Computed values

Formula & Space group & Method & Result \\
\hline
hexagonal TmCuIn & P-62m & r2SCAN meta-GGA & nearest neighbours (Cu–In) 2.70 Å; nearest neighbours (Tm–Cu) 2.94 Å \\
rhombohedral Cr$_2$Ta$_2$O$_{11}$ & R-3m & r²SCAN+rVV10 shifted to the HSE06 gap & refractive index at long wavelengths 2.24; electronic permittivity 5.00; refractive index at 589 nm 2.36; birefringence at long wavelengths 0.009; birefringence at 589 nm 0.002; Abbe number 13 \\
monoclinic Ba$_3$IrC$_4$ & C2/m & r2SCAN meta-GGA & width of hyperbolic range 0.03 eV; mean interband ε2 from 800 to 2500 nm 2.3 \\
rhombohedral Bi$_3$In$_3$Se$_8$ & R-3m & r²SCAN+rVV10 & bulk modulus 52 GPa \\